Calculated properties

MoPt2Co (No. 123) / SevenNet-l3i5 (machine-learned potential) / bulk modulus B0: 222 GPa
In3Al2P4Sb (No. 160) / DFT-LDA / electronic DOS in a window of about ±0.2 eV centered on the Fermi energy: 0.062 states/eV per atom